DFT results

VTaO5 [Pmc21], cell parameters taken from TaNbO5 by PBEsol+U => theoretical smallest direct gap 1.899 eV